Computed values

ordered W₀.₂₅Mo₀.₇₅S₂ [P6̄m2]; rev-vdW-DF2; theoretical bandgap 0.84 eV